Within r2SCAN, the nearest metal to an H on metal at an O vacancy holding one H (charge -1; with two electrons trapped on metals) in amorphous In-Zn oxide (In:Zn = 1:3) (remark: such values missed their lab check; a learned potential made the glass; most sites may ionize in a larger cell; some sites include a lasting rearrangement of the glass; most sites are probably less stable than at charge +1) is found to have a size of the quadrupole coupling C_Q of ⁶⁷Zn (mean over 8 sites where that is Zn) of 22.2 MHz, a size of the quadrupole coupling C_Q of ⁶⁷Zn (lowest of 8 sites where that is Zn) of 14.2 MHz, a size of the quadrupole coupling C_Q of ⁶⁷Zn (highest of 8 sites where that is Zn) of 33.9 MHz and a scatter (1σ) of the size of the quadrupole coupling C_Q of ⁶⁷Zn (over 8 sites where that is Zn) of 6.7 MHz.
Within LAK on r2SCAN geometries, the metal atom (of those within 4 Å) whose 1s level changes most at an O vacancy (charge +2) in amorphous In-Ga-Zn-O (In:Ga:Zn = 4:2:3) (remark: such values missed their lab check; a learned potential made the glass; some sites aren't minima in HSE06; some sites include a lasting rearrangement of the glass) is found to have a size of the quadrupole coupling C_Q of ⁶⁷Zn (mean over 11 sites where that is Zn) of 36.4 MHz, a size of the quadrupole coupling C_Q of ⁶⁷Zn (lowest of 11 sites where that is Zn) of 12.3 MHz, a size of the quadrupole coupling C_Q of ⁶⁷Zn (highest of 11 sites where that is Zn) of 60.5 MHz, a scatter (1σ) of the size of the quadrupole coupling C_Q of ⁶⁷Zn (over 11 sites where that is Zn) of 15.4 MHz, a size of the quadrupole coupling C_Q of ⁶⁷Zn (mean over the 3 sites where it's bonded to 3 O) of 55.1 MHz and a size of the quadrupole coupling C_Q of ⁶⁷Zn (mean over the 8 sites where it's bonded to 4 O) of 29.4 MHz.
Within LAK on r2SCAN geometries, the nearest metal to an H on metal at interstitial H (charge -1) in amorphous In-Ga-Zn-O (In:Ga:Zn = 5:1:6) (remark: such values missed their lab check; a learned potential made the glass; some sites include a lasting rearrangement of the glass; most sites probably have a lower form) is found to have a size of the quadrupole coupling C_Q of ⁶⁷Zn (mean over 9 sites where that is Zn) of 20.4 MHz, a size of the quadrupole coupling C_Q of ⁶⁷Zn (lowest of 9 sites where that is Zn) of 9.2 MHz, a size of the quadrupole coupling C_Q of ⁶⁷Zn (highest of 9 sites where that is Zn) of 29.9 MHz and a scatter (1σ) of the size of the quadrupole coupling C_Q of ⁶⁷Zn (over 9 sites where that is Zn) of 7.6 MHz.
A metal with a share of the trapped electrons at an O vacancy (charge 0) in amorphous In-Ga-Zn-O (In:Ga:Zn = 2:1:2) was studied in HSE06 on r2SCAN geometries (remark: such values missed their lab check; a learned potential made the glass; some sites may ionize in a larger cell), where its size of the quadrupole coupling C_Q of ⁶⁷Zn (mean over 7 sites where that is Zn) equals 23.3 MHz, its size of the quadrupole coupling C_Q of ⁶⁷Zn (lowest of 7 sites where that is Zn) equals 15.2 MHz, its size of the quadrupole coupling C_Q of ⁶⁷Zn (highest of 7 sites where that is Zn) equals 37.0 MHz, its scatter (1σ) of the size of the quadrupole coupling C_Q of ⁶⁷Zn (over 7 sites where that is Zn) equals 7.3 MHz, its size of the quadrupole coupling C_Q of ⁷¹Ga (mean over 11 sites where that is Ga) equals 19.8 MHz and its size of the quadrupole coupling C_Q of ⁷¹Ga (lowest of 11 sites where that is Ga) equals 12.1 MHz.
The nearest metal to an H on metal at an O vacancy holding two H (charge 0) in underdense amorphous InGaZnO4 of density 5.53 g/cm³ was studied in HSE06 on r2SCAN geometries (remark: such values missed their lab check; a learned potential made the glass; some sites include a lasting rearrangement of the glass), where its size of the quadrupole coupling C_Q of ⁶⁷Zn (mean over 4 sites where that is Zn) equals 21.7 MHz, its size of the quadrupole coupling C_Q of ⁶⁷Zn (lowest of 4 sites where that is Zn) equals 6.7 MHz, its size of the quadrupole coupling C_Q of ⁶⁷Zn (highest of 4 sites where that is Zn) equals 47.6 MHz, its scatter (1σ) of the size of the quadrupole coupling C_Q of ⁶⁷Zn (over 4 sites where that is Zn) equals 17.9 MHz, its size of the quadrupole coupling C_Q of ⁷¹Ga (mean over 6 sites where that is Ga) equals 14.8 MHz and its size of the quadrupole coupling C_Q of ⁷¹Ga (lowest of 6 sites where that is Ga) equals 7.8 MHz.
Within LAK on r2SCAN geometries, a metal with a share of the trapped electrons at an O vacancy (charge 0) in amorphous In-Ga-Zn-O (In:Ga:Zn = 2:1:1) (remark: such values missed their lab check; a learned potential made the glass; some sites may ionize in a larger cell) is found to have a size of the quadrupole coupling C_Q of ⁶⁷Zn (mean over 5 sites where that is Zn) of 24.4 MHz, a size of the quadrupole coupling C_Q of ⁶⁷Zn (lowest of 5 sites where that is Zn) of 15.8 MHz, a size of the quadrupole coupling C_Q of ⁶⁷Zn (highest of 5 sites where that is Zn) of 45.9 MHz, a scatter (1σ) of the size of the quadrupole coupling C_Q of ⁶⁷Zn (over 5 sites where that is Zn) of 12.6 MHz, a size of the quadrupole coupling C_Q of ⁷¹Ga (mean over 16 sites where that is Ga) of 19.2 MHz and a size of the quadrupole coupling C_Q of ⁷¹Ga (lowest of 16 sites where that is Ga) of 10.9 MHz.